biaxially strained H-covered Si(001)-(2×1), ε = −1.5%, reaction H* + H* → H2(g) (recombinative desorption) at neighbouring atoms of two dimers in one row (Si-H and Si-H), 2.29 nm² slab cell
functional: r2SCAN+rVV10
remark: this method missed its lab check on barriers
activation energy barrier (Ea): 2.34 eV
reverse activation energy from the adsorbed products: 0.05 eV
ΔE‡_overall, largest rise from any state to a subsequent one, desorption step included: 2.34 eV

a-SiO2 with an OH site density of 4.1 sites/nm², reaction C8H11O2Si* + H* → C6H6 + C2H6O2Si* at a full inhibitor layer of trimethoxy(phenyl)silane (bound by SiPh(OMe)3 + H* → SiC8H11O2* + CH4O; 2.1 per nm²), lateral cell area: 1.45 nm²
functional: HSE06-D3(BJ)//r2SCAN+rVV10
remark: r2SCAN+rVV10 missed its lab check on layers' densities and losses; one patch of a glass that a learned potential made; the slab has a lower form
kinetic barrier: 1.93 eV
ΔEr (products adsorbed on the surface): -0.85 eV
energy of reaction to the separated products: -0.34 eV
product desorption energy: 0.51 eV